Calculated properties

Formula & Symmetry & Method & Result & lab value \\
\hline
PbSnI₄ & P2/m & rev-vdW-DF2 & volume 41.6 A^3/atom & - \\
B20 rhodium germanide & - & r²SCAN & ρ 9.87 g cm⁻³; energy above the convex hull of competing phases 66 meV per atom; cohesive energy Ec 5.15 eV atom⁻¹; density of states at the Fermi level 0.15 per eV per atom & RhGe (Pnma): density 9.7 g/cm³ (calculated from X-ray cell) \\
NaSnAs & P63mc & PBEsol, at 300 K with vibrations & vibrationally corrected PBEsol equilibrium volume at 300 K 27.45 A^3/atom & - \\
GeAsP & Cmc21 & r²SCAN+rVV10 & electron DOS mass 2.36 m_e; lightest principal electron mass 0.76 m_e; maximum directional electron effective mass 1.13 m_e; splitting between the lowest and next conduction bands at the conduction band minimum 0.38 eV; hole density-of-states effective mass 2.17 m_e; lowest hole effective mass in any crystal direction 0.40 m_e & - \\
DyHgPb & P-62m & r²SCAN & ρ 11.83 g cm⁻³; density of states at the Fermi level 0.698 per eV per atom & - \\
NaSb₃O₄Cl₂ & Amm2 & r²SCAN+rVV10 & formation enthalpy -1.56 eV atom⁻¹ & - \\
LiTlTe2 & I-42d & r²SCAN+rVV10 & wavenumber of the softest optical phonon 32 1/cm; ω_max(Γ) with LO–TO splitting 340 1/cm & - \\
Bi(CO3)(OH) & P212121 & HSE & calculated minimum direct band gap 5.27 eV; bandgap calculated with spin–orbit coupling (SOC) 4.51 eV; ρ 5.68 g cm⁻³; energy above the convex hull of competing phases 5 meV per atom & - \\
SnSb2Te & R3m & r²SCAN & ρ 6.13 g cm⁻³; energy above the convex hull of competing phases 13 meV per atom; cohesive energy Ec 2.77 eV atom⁻¹; density of states at the Fermi level 0.06 per eV per atom & - \\
CaSnGeO₅ & C2/c & HSE & net spin moment 0.00 Bohr magnetons per atom & - \\
MgZrN₂ & I4₁/amd & r²SCAN+rVV10 & ρ 5.24 g cm⁻³; cohesive energy Ec 6.02 eV atom⁻¹ & - \\
KW₄O₈ & I4/m & r²SCAN & ρ 10.21 g cm⁻³; cohesive energy Ec 6.26 eV atom⁻¹; density of states at the Fermi level 0.24 per eV per atom & - \\
Tl₂WO₄ (thallium(I) tungstate) & P-3m1 & HSE & calculated minimum direct band gap 4.64 eV; ρ 7.37 g cm⁻³; energy above the convex hull of competing phases 8 meV per atom & Tl2WO4 (hexagonal): density 7.854 g/cm³ \\
Mo3Te3I & R-3 & r²SCAN+D4 & volume 26.5 A^3/atom & - \\
GeF₂ (germanium difluoride) & P2₁2₁2₁ & r²SCAN, an upper bound & energy gain from the polar distortion 0.0 meV per atom; polarization switching barrier 0.0 meV per atom & - \\
Li2CdSe2 & P3m1 & r²SCAN+rVV10 & Fröhlich energy-loss rate per hot electron 2.039 eV/ps; hot-electron scattering time for polar LO-phonon emission 11.8 fs; hot-electron mass 0.186 m_e; energy relaxation rate of a hot hole from polar optical phonon (POP) scattering 4.891 eV/ps; hot-hole mean free time for polar phonon emission 5.0 fs; hot-hole mass 1.065 m_e & - \\
ordered Cs₀.₅Rb₀.₅Br₂.₅Cl₀.₅ & R3m & r²SCAN+rVV10 & formation enthalpy -1.12 eV atom⁻¹ & - \\
MgRuSb & F-43m & r²SCAN & volume 19.8 A^3/atom & - \\
MgZnGa & Pnma & r²SCAN & volume 17.4 A^3/atom & - \\
Cs₃P₁₁ & R32 & r²SCAN & net spin moment 0.00 Bohr magnetons per atom & - \\
SrTeO₄ (strontium tellurate) & P2/c & HSE & calculated minimum direct band gap 3.90 eV; ρ 5.29 g cm⁻³; energy above the convex hull of competing phases 79 meV per atom & - \\
LiPt₃Sn₂ & P-3m1 & r²SCAN & electron-phonon resistivity at 300 K 11.2 μΩ cm & - \\
Pa₅Sb₄ & P6₃/mcm & r²SCAN+rVV10 & ρ 11.88 g cm⁻³; energy above the convex hull of competing phases -38 meV per atom; cohesive energy Ec 5.64 eV atom⁻¹; density of states at the Fermi level 1.09 per eV per atom & - \\
AlSbO4 & I41md & r²SCAN & highest hole effective mass in any crystal direction 1.92 m_e; VB1–VB2 splitting at the VBM 0.69 eV; minimum energy separation to the next conduction band for states near the CBM 2.35 eV; closest approach in energy of the top valence band to the next lower band around the VBM 0.61 eV; energy separation between the CBM and the opposite-spin conduction band edge 0.00 eV; absolute VBM offset between spin channels 0.00 eV & - \\